First-principles data

At the r2SCAN level, the (20-21) surface of LaNi2Al3 (P6/mmm) (no spin) shows a surface formation energy of 1.50 J m⁻².